DFT results

p(2×2)-O/Ir(111) (0.25 ML, fcc hollow), surface O atom (bonded to Ir, and to Si of the adsorbate; 0.8 Å above the adsorbate-free surface's top heavy atom) beside reacted SiCl4 (split into Cl3Si (on Ir and O) and Cl (on Ir)), coverage 0.98 per nm²
functional: r2SCAN+rVV10
remark: other products may be lower
length of the O–Ir bond: 2.04 Å
surface–adsorbate O–Si bond length: 1.57 Å